{"formula": "C adatom on Al-terminated Al3Ti(110)", "xc": "rev-vdW-DF2", "d_min(C–Ti), adsorbate C to surface Ti [Å]": 1.96, "d_min(C–Al), adsorbate C to surface Al [Å]": 2.02}
{"formula": "RuCp2 adsorbed on bare rutile TiO2(110)", "case": "not dissociated, surface concentration 0.87E14 cm-2", "xc": "r2SCAN+rVV10", "d_min(C_ads-Ti_surf) [Å]": 3.05, "largest change in C-C bond length on adsorption [Å]": 0.012}